| Formula | Space group | System | Functional | Net magnetic moment [μB per atom] |
|---|---|---|---|---|
| VInBaF₆ | P3m1 | 120° spiral magnetic order | DFT-PBEsol | 0.00 |